crystal, system, method, remark, isotropic HFCC of ²⁹Si [MHz], axial component b of the ²⁹Si hyperfine tensor (A∥ = a + 2b) [MHz]
β-silicon nitride, "oxygen–phosphorus complex (O_N–P_Si), charge +1, spin 1/2, on the N site with 3 Si at a mean 1.73 Å, about Cs symmetry, nucleus: Si with 4 N at 1.71 to 1.79 Å, 2.76 Å from the atom with the most spin, mean of 2 alike", r2SCAN on HSE06 geometries, this charge is never the stable one; the isotropic part lacks core polarization, -5.12, -1.39